Computed values

r2SCAN+rVV10 gives Ca2TiO4 in I4/mmm a ρ of 3.71 g/cm^3, an energy above the lowest-energy combination of other phases of 43 meV/atom and an atomisation energy per atom of 6.37 eV atom⁻¹. DFT (r2SCAN) predicts that a neutral La vacancy in C15 LaPt2 in Fd-3m (La-rich) has an E_f of 1.1 eV. DFT (r2SCAN) predicts that magnesium metaborate in P21 has a G-modulus of 127 GPa and a modulus of elasticity of 307 GPa. DFT (r2SCAN) predicts that RuAu2Al2 in I4/mmm has a total magnetic moment per atom of 0.0 μB/atom.